First-principles data

Li6CuAl (space group P-6m2) | PBEsol | incompressibility 27 GPa
InAlSb2 (space group P-4m2) | PBE+D3(BJ) | incompressibility 47 GPa